formula & space group & case & theory & remark & result \\
\hline
Rh3B2 & P63/mmc & - & r²SCAN & - & atomic volume 11.2 Å³/atom \\
silver manganese oxide (Ag2MnO3) & R-3m & - & r²SCAN+U & - & maximum local magnetic moment 2.86 μ_B; μ0M 0.42 T; abs(P(EF)) 73 %; E(lowest non-FM order) − E(FM) 9 meV per magnetic atom \\
lanthanum chloride (LaCl) & R-3m & - & r²SCAN+rVV10 & the magnetic order is undecided & maximum local magnetic moment 0.27 μ_B; μ0M 0.16 T; abs(P(EF)) 63 % \\
V3Cr2C2H4 & I4/mmm & ISPIN = 1 & PBE & - & density 5.57 g/cc; atomisation energy per atom 4.69 eV/atom; electronic density of states at the Fermi level N(EF) 0.66 per eV per atom \\
TeOF2 & P41 & - & HSE06 & - & computed E_gap 5.91 eV \\
potassium iron tantalum selenide (KFe2TaSe4) & Cm & - & a test of r²SCAN+rVV10's magnetic order (no splitting calculated) & - & mean altermagnetic spin-splitting energy calculated with the HSE06 hybrid functional 0.000 eV \\
SbAs3Te2S4 & P21 & - & r²SCAN+D4 & - & E_f -0.11 eV/atom \\
L10 NiAu & - & - & PBEsol & - & density 15.54 g/cc; electronic density of states at the Fermi level N(EF) 1.53 per eV per atom \\